DFT results

With HSE06, we obtain for Sr on In's site in bixbyite In2O3 in Ia-3 (S6-symmetric In site, charge -1) a d(Sr–O) for the 6 closest O atoms of 2.41 Å and a stretching force constant between strontium and each of its 6 nearest oxygen atoms of 3.4 eV/Å².